Simulation summary

| Compound | System | Functional | Average N–Al bond length (3 bonds of the defect N, 72-site supercell, single k-point) [Å] |
|---|---|---|---|
| 2H-AlN | complex formed by substitutional zirconium on the aluminum site and interstitial nitrogen (Zr_{Al}–Nᵢ), charge state -2, Cs symmetry | HSE06 at r2SCAN's lattice | 1.979 |